Q: What does r2SCAN meta-GGA give for the (311) surface of MgCr2S4 (space group Fd-3m) (remark: may be polar)?
A: The surface energy per unit area is 1.0 J m⁻².